Task: estimate the B2GP-PLYP-D3(BJ)//ωB97X-D3(BJ) result for the gas-phase dissociative ionization e⁻ + Si(NH2)(OMe) → Si(NH2) + OCH3⁺ (rearranged) + 2 e⁻ (remark: not checked against measurements).
Answer: thermochemical threshold at 0 K 11.77 eV